First-principles data

We ran ωB97M-V/SMD//B3LYP-D4 with no outer waters on aqueous [MoF(OH)4(H2O)]⁻ (distorted octahedral, triplet) and found that its intrinsic atomic orbital partial charge on molybdenum is 1.71 e, its Knizia IAO charge on the ligated F atom is -0.72 e, its net charge of the inner-sphere water molecule in the intrinsic atomic orbital basis is 0.13 e, its average intrinsic atomic orbital (IAO) charge per OH ligand is -0.53 e, its max q_IAO(H) is 0.428 e and its atomic spin population of molybdenum is 1.86.

We ran ωB97M-V/SMD//B3LYP-D4 with no outer waters on aqueous [MoO2(C2H2O3)(OH)(H2O)]⁻ (distorted octahedral, singlet, ligand bound by 1 alcohol O and 1 carboxyl O; ligand, in any protonation state: glycolate) and found that its intrinsic atomic orbital partial charge on molybdenum is 1.86 e, its intrinsic atomic orbital charge on the glycolate ligand is -1.17 e, its net IAO charge on coordinated hydroxide is -0.44 e, its average IAO charge per oxo ligand is -0.67 e, its net charge of the inner-sphere water molecule in the intrinsic atomic orbital basis is 0.08 e and its max q_IAO(H) is 0.422 e.

We ran ωB97M-V/SMD//B3LYP-D4 with no outer waters on the aqueous [MoO2(O2)2]²⁻ ion (roughly pentagonal pyramidal, singlet, ligand bound by 4 O; ligand, in any protonation state: peroxide) and found that its intrinsic atomic orbital partial charge on molybdenum is 1.81 e, its mean IAO group charge of a coordinated O2 unit is -1.09 e and its average IAO charge per oxo ligand is -0.81 e.